Computed values

Sc2InGaN4 (R3m, no. 160); PBEsol (remark: without LO-TO splitting); top optical phonon: 635 cm⁻¹
GaAl4N5 (Immm, no. 71); r2SCAN (remark: without LO-TO splitting); top optical phonon: 803 cm⁻¹